We ran vdW-DF-C09 on C5H5Br2N (Pca21) (at 6 GPa) (remark: doubtful: the cell isn't fully relaxed) and found that its calculated smallest direct gap is 1.656 eV.
We ran r2SCANh on RbKCdO₂ (I4mm, No. 107) (biaxially strained by +3% in the (001) plane, cell otherwise fixed) and found that its calculated smallest direct gap is 2.729 eV and its median energy of the optical transitions is 7.011 eV.
When Sr₂Zn₂As₃ (C2/m, No. 12) (biaxially strained by -3.6% in the (001) plane, cell otherwise fixed) is calculated with HSE06 hybrid DFT, the calculated smallest direct gap is 0.664 eV.
When Ca2AgBiTe4 (P2/m) is calculated with sX-LDA, the calculated smallest direct gap is 0.920 eV.